Simulation summary

With HSE, we obtain for a F vacancy defect in tetragonal YSF a transition level ε(+1/0) measured from the VBM of 2.26 eV and a transition level ε(+1/0) measured down from the CBM of 0.02 eV.
With PBE0, we obtain for a Hf vacancy defect in monoclinic HfO$_{2}$ [P2$_{1}$/c] (remark: the host may rearrange around v_Hf(0); the host may rearrange around v_Hf(-1)) a transition level ε(0/-1) measured from the VBM of 2.36 eV.
Calculations on Mg substituting for Ca in CaH$_{2}$P$_{2}$O$_{7}$ [C2/c] with r2SCAN with HSE06 band edges yield a transition level ε(+1/0) measured from the VBM of 1.61 eV and a transition level ε(+1/0) measured down from the CBM of 6.08 eV.
Calculations on H at an interstitial site in Ti$_{2}$BaF$_{10}$ [C2/c] with DD-RSH-CAM yield a transition level ε(+1/0) measured from the VBM of 7.15 eV and a transition level ε(+1/0) measured down from the CBM of 2.67 eV.